First-principles data

crystal; symmetry; system; method; remark; result
monoclinic TlInSe; C2/m; -; DFT-r2SCAN; -; "lattice constant a 13.19 Å; lattice constant b 4.242 Å; lattice constant c 7.820 Å; density 7.235 g/cm³; mean distance to the nearest neighbour 2.890 Å; β of the conventional cell 123.3 °"
hexagonal Li3PdGa2Al3; P-62m; -; AM05; -; density of states within about 0.4 eV of the Fermi level 0.294 states/eV per atom
orthorhombic scandium orthotantalate; Pmn2_1; (010)-oriented surface, d_slab = 12.6 Å; DFT-HSE06; -; ionization potential 8.06 eV
triclinic Sn2HgBi2; P-1; (001)-oriented surface, d_slab = 17.2 Å; DFT-r2SCAN; -; surface energy 0.42 J/m²
monoclinic ZrTaC2; C2/m; -; DFT-PBEsol; -; shortest distance between two atoms 2.235 Å
monoclinic InGa5Al4P6Sb4; Cm; -; SG4; -; volume 23.9 Å³ per atom
Pt2Ag3; I4/mmm; -; r²SCAN+SOC; doubtful: it includes the strain energy of another functional's geometry; energy of formation 0.01 eV per atom
tetragonal LaTa2Si2C; P4/mmm; -; LAK; -; density of states within about 0.4 eV of the Fermi level 0.492 states/eV per atom
monoclinic Ta3Ir2PdGaAlIn; Pm; -; MN15-L; -; computed band gap 0.00 eV
Cu3PS4; Pmn21; Te substituting for Cu (site 1 of 2), 1 in 12; PBEsol+SOC; -; "net spin moment of the cell 0.943 μB; largest spin moment on one atom 0.267 μB; largest orbital moment on one atom, in size 0.005 μB"
triclinic H4Mn2P2SO9; P1; two widely spaced dopants; DFT-HSE06; not the ground state; "computed gap between filled and empty levels 2.169 eV; net spin moment of the cell 16 μB; largest spin moment on one atom 3.563 μB"
tetragonal La2ZrRh4Sb3; P-4m2; -; DFT-PBEsol; doubtful: it relaxed to a cell whose proportions differ from the given one's by over 8%; density of states within about 0.4 eV of the Fermi level 0.723 states/eV per atom
BeZn2TeSe2; Cm; -; PBE0+SOC; -; computed band gap 2.80 eV
Mg2Si3O8; C2/m; -; DFT-PBEsol; -; energy of formation -2.81 eV per atom
hexagonal Ba5Al6; P-6m2; neutral Ba self-interstitial (Ba_i), 33-atom supercell, Al-rich conditions; PET-MAD-S 1.6 (machine-learned potential); -; defect formation energy 2.49 eV
1T-vanadium(IV) selenide; -; Ag incorporated on the vanadium sublattice (Ag_V), 1/9 substitution; r²SCAN+D3(BJ); -; "density of states within about 0.4 eV of the Fermi level 0.497 states/eV per atom; spin polarisation near the Fermi level 49.91 %; net spin moment of the cell 8.337 μB; largest spin moment on one atom 1.417 μB"
monoclinic OsAlO4; P2_1/c; -; SCAN+rVV10; -; "density of states within about 0.4 eV of the Fermi level 0.233 states/eV per atom; spin polarisation near the Fermi level -25.62 %; largest spin moment on one atom 0.729 μB"
tetragonal BaIr2B2; I4/mmm; (101)-oriented surface, d_slab = 7.4 Å; DFT-r2SCAN; -; work function 4.24 eV
tetragonal Pt4Pd3Al; I4/mmm; neutral Al on the Pd site (Al_Pd) (next to 4 Pd and 8 Pt), supercell size: 32 atoms; DFT-HSE06; -; density of states within about 0.4 eV of the Fermi level 0.624 states/eV per atom
orthorhombic Ti3Ga; Pmmn; -; DFT-r2SCAN; -; "lattice constant a 4.626 Å; lattice constant b 5.476 Å; lattice constant c 5.125 Å; density 5.457 g/cm³; mean distance to the nearest neighbour 2.723 Å; shortest distance between two atoms 2.704 Å"
trigonal nickel diselenide; P-3m1; isolated sheet, layer count 2; HISS; doubtful: this k-mesh is coarse for a metal; work function 5.11 eV
tetragonal CrPt6Sb; P4/mmm; neutral Cr vacancy defect (Vac_Cr), 32-atom supercell, referenced to the pure elements; MS-PBEl; doubtful: it includes the strain energy of another functional's geometry; defect formation energy 1.59 eV
tetragonal Sc2Rh4Cu2B; I4/mmm; -; DFT-PBEsol; -; density of states within about 0.4 eV of the Fermi level 0.376 states/eV per atom
trigonal Ti3FeAl3Si2; P31m; neutral Fe on the Ti site (Fe_Ti), supercell size: 27 atoms; DFT-HSE06; -; "spin polarisation near the Fermi level -2.02 %; largest spin moment on one atom 3.004 μB"
thortveitite-type scandium pyrosilicate; -; neutral Sc vacancy defect (Vac_Sc), 33-atom supercell, referenced to the pure elements; SCAN; doubtful: it includes the strain energy of another functional's geometry; defect formation energy 15.04 eV
tetragonal TaTiNb2Zn12; I4/mmm; -; SevenNet-0 (machine-learned potential); -; bulk modulus 121 GPa
triclinic CdHg2Zn2Te5; P1; Al incorporated on the Zn sublattice (Al_Zn) (site 2 of 2), 1/6 substitution; DFT-r2SCAN; doubtful: the k-mesh, or the interpolation on it, may be too coarse; substitution energy 0.82 eV
Hf6GaSb2; P-62m; (10-10) surface, 19.4 Å film; r²SCAN-L; doubtful: it includes the strain energy of another functional's geometry; surface energy 1.61 J/m²
trigonal SnZnSSe; P3m1; isolated sheet, 1 layer thick; HISS; doubtful; electron affinity 3.76 eV
orthorhombic aluminium oxide; Pbcn; Mo incorporated on the Al sublattice (Mo_Al), with 6.25% molybdenum; DFT-r2SCAN; doubtful: the cell isn't fully relaxed; "net spin moment of the cell 3 μB; largest spin moment on one atom 1.827 μB"
trigonal PbRu2O6; P-31m; -; WC; -; computed gap between filled and empty levels 0.000 eV
monoclinic Ag2HgGeSSe3; Cm; (010)-oriented surface, d_slab = 8.3 Å; HISS; -; computed band gap 2.55 eV